formula & symmetry & case & functional & remark & result \\
\hline
(100) CoTi₄ surface & I4/m & film 10.5 angstroms in thickness & HISS & doubtful: it includes the strain energy of another functional's geometry & surface formation energy 2.34 J/m² \\
W₃V₂N₅ & P6̄m2 & substitutional Ti on the vanadium site, 1 out of 8 & DFT-HSE06 & doubtful: the cells may differ in a second way, such as a distortion that only some of them made, so their differences needn't come from the stated change & density of states N(E) averaged over approximately EF ± 0.4 eV 0.272 states/eV per atom \\
CsNa2H3 & Immm & - & SevenNet-l3i5 (machine-learned potential) & - & min. optical phonon freq. at Γ (imag. as negative) 61.32 cm^-1 \\
ZnCaSrP₂ & Cmc2₁ & - & DFT-r2SCAN & - & computed largest energy gap near the Fermi level 1.170 eV; computed E_gap (HOMO-LUMO) 1.170 eV \\
(001) Ga₃Pd₂Mg₂ surface & C2/m & film 12.4 angstroms in thickness & DFT-r2SCAN & - & surface formation energy 1.31 J/m² \\
(101̄0) InPdSr surface & P6̄2m & film 6.5 angstroms in thickness & DFT-PBEsol & - & vacuum work function 2.67 eV \\
AlNiPtLa & R3m & neutral Ni self-interstitial, 32 atoms per supercell & DFT-r2SCAN & - & density of states N(E) averaged over approximately EF ± 0.4 eV 0.564 states/eV per atom \\
Cs2NbOCl5 & I4mm & Se substituting for Cl (site 1 of 2), 1 in 20 & DFT-r2SCAN & - & substitution energy E_sub 3.18 eV \\